Calculated properties

reaction vtms* → Si(CH3)2(CHCH2)* + CH3* on Al/Cu-terminated θ-CuAl2(101), vtms: vinyltrimethylsilane, SiC5H12 by harmonic transition-state theory on optB88-vdW//rev-vdW-DF2 (remark: the same calculation in rev-vdW-DF2 missed its lab check on barriers) → log10 of the forward rate constant in s⁻¹ (200 °C) -3.2, log10 of the forward rate constant in s⁻¹ (300 °C) -0.3, log10 of the forward rate constant in s⁻¹ (400 °C) 1.7, log10 of the backward rate constant in s⁻¹ (300 °C, per site at unit coverages) 1.3, log10 of the reaction probability per collision from the gas (300 °C) -10.0
clean Cu(100) surface, surface Cu atom (bonded to 8 Cu, and to N of the adsorbate; 0.1 Å above the adsorbate-free surface's top heavy atom) beside intact adsorbed NH3, surface coverage 0.99 nm⁻² by PBEsol ΔSCF on r2SCAN+rVV10 geometries → core-level Cu 2p3/2 binding energy (from the Fermi level, calibrated to one measured line) 932.43 eV, core-level Cu 2p3/2 binding-energy shift (relative to the substrate's own line) -0.38 eV
N at the Σ3 (112)[1-10] twin (coherent, symmetric tilt) in bcc W, interstitial impurity, 1.36 impurity atoms per nm² by PBEsol + Landauer transport (remark: the same calculation in r2SCAN missed its lab check on pure metals' clean boundaries; the functionals differ widely on the added resistance; may not be converged) → specific resistance added to the clean boundary's 0.027 fΩ m², specific resistance 0.992 fΩ m², mean electron reflection probability 47.7 %, Landauer conductance per area 0.4814 ×10¹⁵ S/m²
AlN, complex formed by lithium incorporated on the aluminum sublattice and lithium incorporated on the aluminum sublattice, charge -1, spin 1/2, about C1 symmetry, nucleus: N with 1 N at 1.40 Å, 2 Al at 1.93 to 1.94 Å and 1 Li at 2.03 Å, 1.4 Å from the atom with the most spin by DD-PBE0 on HSE06 geometries (remark: the ground state is unsure) → isotropic ¹⁴N hyperfine coupling a 15.0 MHz, axial ¹⁴N hyperfine coupling b (A∥ = a + 2b) 19.8 MHz, net spin on the atom (in its Voronoi cell) 0.380 electrons
C_O + H near the interface of amorphous SiO2 on amorphous InGaZnO4, a-InGaZnO4 side of interface 2, d = 2.2 Å by DFT-HSE06 (remark: one site in one model) → net spin moment (charge state +1) 0.00 μB
A-La2O3, complex formed by an oxygen monovacancy and fluorine incorporated on the oxygen sublattice, charge -3, spin 1, on the O site with 6 La at a mean 2.73 Å and the O site with 4 La at a mean 2.39 Å, about C1 symmetry, nucleus: La with 6 O at 2.31 to 2.72 Å and 1 F at 2.95 Å, 3.83 Å from the atom with the most spin by PBEsol on HSE06 geometries (remark: hardly checked against measurements for such a metal; the ground state is unsure; the orbital term is left out, and may be large; the isotropic part lacks core polarization) → isotropic ¹³⁹La hyperfine coupling a 94.6 MHz, axial ¹³⁹La hyperfine coupling b (A∥ = a + 2b) 10.8 MHz
amorphous Ga2O3, O atom (bonded to 3 Ga; 2.59 Å from the defect) at interstitial H (charge +1; as a hydroxyl; nearest metals Ga at 2.4 Å, Ga at 2.5 Å, Ga at 2.5 Å, Ga at 2.6 Å and Ga at 3.0 Å) by DFT-r2SCAN (remark: not checked against measurements; a learned potential made the glass; without the cell's charged background, about 0.2 eV higher per unit of positive charge; with the core hole its sign may differ) → initial-state O 1s binding-energy shift (relative to its element's mean in the defect-free film) 0.14 eV, initial-state O 1s binding-energy shift (relative to the same atom without the defect) 0.01 eV
OsAl (Pm-3m), Cd on Al's site, rich limits set by the pure elements or spontaneous vacancies, ignoring other compounds by optB86b-vdW on r2SCAN geometries (remark: not checked against measurements) → solution energy (Os-rich, Cd from bulk Cd) 2.51 eV, solution energy (Al-rich, Cd from bulk Cd) 3.25 eV
GaN, platinum interstitial defect, charge +4, atom: N with 3 Ga at 1.95 to 2.00 Å and 1 Pt at 2.08 Å, 2.1 Å from the defect by HSE06 ΔSCF on r2SCAN geometries (remark: such values missed their lab check) → core-level N 1s binding-energy shift (relative to the perfect crystal) 1.84 eV
cubic Sc2O3 (Ia-3), F on O's site next to Zr on Sc's site, in its lowest form at each charge by DFT-HSE06 (remark: the supercell may bias an open shell's anisotropy; not checked against measurements) → slope of the formation energy with tensile biaxial strain in the (001) plane (charge -1, Fermi level at the valence band top, minimum over orientations) -136 meV/%, slope of the formation energy with tensile biaxial strain in the (001) plane (charge -1, Fermi level at the valence band top, maximum over orientations) -122 meV/%, slope of the formation energy with tensile strain under uniaxial stress along [110] (charge -1, Fermi level at the valence band top, minimum over orientations) -67 meV/%, slope of the formation energy with tensile strain under uniaxial stress along [110] (charge -1, Fermi level at the valence band top, maximum over orientations) -36 meV/%
m-ZrO2, complex formed by yttrium incorporated on the zirconium sublattice and lanthanum incorporated on the zirconium sublattice, charge -1, spin 1/2, about C1 symmetry, nucleus: Zr with 7 O at 2.05 to 2.25 Å, 3.07 Å from the atom with the most spin by DFT-HSE06 (remark: this charge is never the stable one; the isotropic part is numerically unsure by about 3 MHz; the isotropic part lacks core polarization) → principal ⁹¹Zr hyperfine value (smallest in size) 3.75 MHz, principal ⁹¹Zr hyperfine value (middle in size) 3.97 MHz, principal ⁹¹Zr hyperfine value (largest in size) 4.49 MHz
transition state 2 of the aqueous H3O⁺ acid hydrolysis cleaving Si-O in Si(OSiH3)2F-OSiH3, a cluster representing SiO2, 3 further explicit waters, etchant at 1 mol/L, associative path; at this point: 2 H transfers by ωB97M-V/SMD//B3LYP-D4 → Si-O Wiberg bond order (bond to the leaving group) 0.72, intrinsic atomic orbital charge on the central Si 1.93 e, intrinsic atomic orbital charge on the leaving O -1.01 e
α-cristobalite SiO2(101) with 4.9 single silanols per nm², C atom (in C8H20HfN2; bonded to 3 H and C; one of 4 alike) of the adsorbed product of the step O-Hf(NEt2)3* + H → O-Hf(NEt2)2* + HNEt2 (earlier: Hf(NEt2)4 binds at O-H and loses NEt2 as HNEt2), coverage 0.61 per nm² by r2SCAN+rVV10 (remark: the product may have lower forms) → bond length C-H 1.09 Å, bond length C-C 1.53 Å, height above the adsorbate-free surface's top heavy atom 4.9 Å
amorphous In-Ga-O with In:Ga = 1:1, O atom (bonded to 1 In and 2 Ga; 2.60 Å from the defect) at an O vacancy (charge +2; the missing O was bonded to 1 In and 2 Ga; nearest metals Ga at 1.8 Å, Ga at 2.3 Å, In at 2.5 Å, In at 3.1 Å and In at 3.4 Å) by HSE06 on r2SCAN geometries (remark: such values missed their lab check; a learned potential made the glass) → quadrupole coupling C_Q of ¹⁷O 5.59 MHz
amorphous Ta3N5, one He atom by rev-vdW-DF2 on r2SCAN+rVV10 geometries (remark: not checked against measurements; a learned potential made the glass) → barrier to permeation (highest point of the easiest path through the glass, relative to the free gas, median over 5 cells) 1.86 eV
bulk solid phase of ZrF4 (C2/c), etch reaction ZrF4(s) + 3 Hacnac(g) → ZrF(acnac)3(g) + 3 HF(g) (acnac = 4-iminopent-2-en-2-olate) by HSE06-D3(BJ)//r2SCAN+rVV10 (remark: only r2SCAN+rVV10 has a lab check's verdict) → overall reaction energy per atom removed 2.70 eV
Ag_Pd substitutional defect in amorphous Pd80Si20, avg. over sites by RPBE on r2SCAN geometries (remark: the same calculation in r2SCAN missed its lab check; a learned potential made the glass; some hops differ from the host atom's; only 2 sites gave a value; sites were chosen for an easy hop of the host's atom) → activation energy of the vacancy hop relative to Pd's own (barrier difference less binding) -0.21 eV
gas-phase abstraction Ir(EtCp)(CO)2 + H → Ir(cyclo[C(CHCH3)CHCHCHCH])(CO)2 + H2 by r2SCAN-D4//ωB97X-D3(BJ) (remark: the same calculation in ωB97M-V missed its lab check on transition metals' reaction enthalpies) → reaction enthalpy at 298 K -83.9 kJ/mol
monoclinic HfO2 (P21/c), Sr on Hf's site next to Zr on Hf's site, charge -1, spin 1/2, about C1 symmetry by r2SCAN on HSE06 geometries → net spin on all the Hf atoms -0.02 electrons, net spin on all the O atoms 1.01 electrons, net spin on all the Sr atoms 0.02 electrons, net spin on all the Zr atoms 0.00 electrons
AlAs (F-43m), sheared along [100] on (001), cell otherwise free to relax by DFT-r2SCAN (remark: not checked against measurements) → engineering shear strain at the peak stress 31.5 %
formation of SiH3(NH2) and Si(NH2)(OOH)(OSiH3)2 from Si(NH2)(OSiH3)2(NHSiH3) and H2O2 in aqueous solution, undissociated solutes at 1 mol L⁻¹ in pure water, no explicit solvent molecules by DLPNO-CCSD(T)/CBS//B3LYP-D4 plus ωB97M-V/SMD solvation (remark: checked against only a few measurements) → Gibbs energy of reaction at 25 °C -15.1 kJ/mol
bond scission in cyclo[CH(SiI2)CHCHCHCH]* giving (Cp)* and SiI2* on the Si-terminated (210) facet of HfSi (cell edges b < c < a) by harmonic transition-state theory on rev-vdW-DF2 (remark: this method missed its lab check on barriers) → log10 of the forward rate constant in s⁻¹ (200 °C) 8.6, log10 of the forward rate constant in s⁻¹ (300 °C) 9.4, log10 of the forward rate constant in s⁻¹ (400 °C) 9.9, log10 of the backward rate constant in s⁻¹ (300 °C, per site at unit coverages) 6.1
In-Ga-Zn oxide (amorphous, 5:1:6 metal atomic ratio), Zn atom (with a share of the trapped electrons; neighbours O at 1.92, 2.04 and 2.36 Å; nearest metal Zn at 2.43 Å; 1.55 Å from the defect) at an O vacancy with one H 2.4 Å away (charge -1; as H on metal; the missing O was bonded to 1 In and 2 Zn; the metals nearest to the vacant site are Zn at 1.5 Å, Zn at 1.6 Å, In at 2.4 Å, Zn at 2.8 Å and Zn at 2.9 Å) by HSE06 on r2SCAN geometries (remark: such values missed their lab check; a learned potential made the glass; it may ionize in a larger cell; metals trap two of the electrons, and in HSE06 such forms are almost never as stable as charge +1) → quadrupole coupling C_Q of ⁶⁷Zn 34.6 MHz, field-gradient asymmetry η 0.70
In-Ga-Zn oxide (amorphous, 1:3:2 metal atomic ratio), O atom (bonded to 1 In and 2 Ga; to 1 In, 2 Ga and 1 Zn without the defect; 2.57 Å from the defect) at an O vacancy (charge 0; the missing O was bonded to 2 Ga and 2 Zn; nearest metals Zn at 1.5 Å, Ga at 1.5 Å, Zn at 2.3 Å, Ga at 2.3 Å and Ga at 3.5 Å) by DFT-r2SCAN (remark: not checked against measurements; a learned potential made the glass; with the core hole its sign may differ) → initial-state O 1s binding-energy shift (relative to its element's mean in the defect-free film) -0.32 eV, initial-state O 1s binding-energy shift (relative to the same atom without the defect) 0.08 eV